1. monoclinic Ag$_2$As$_2$S$_7$ in C2/m: HSE (remark: doubtful: it includes the strain energy of another functional's geometry) heat of formation 0.29 eV/atom
2. hexagonal V$_2$CO in P6$_3$/mmc: RPA@r²SCAN heat of formation -1.27 eV/atom
3. TiTa2Al2 in P4/mbm: SevenNet-l3i5 (machine-learned potential) heat of formation -0.17 eV/atom
4. NbMoSn2S8 in C2/m: r²SCAN heat of formation -0.64 eV/atom
5. tetragonal ZrVMoGa$_4$ in I-4m2: r²SCAN+SOC heat of formation -0.42 eV/atom
6. tetragonal AuAg$_8$ in I4/mmm: r²SCAN heat of formation -0.03 eV/atom
7. Au3Cu in P63/mmc: r²SCAN heat of formation -0.02 eV/atom [experimental value: Au3Cu (phase not stated): formation enthalpy -16.1 kJ/mol, or -0.0417 eV/atom (298 K)]
8. orthorhombic Ag$_7$Cd in Fmmm: HSE heat of formation -0.04 eV/atom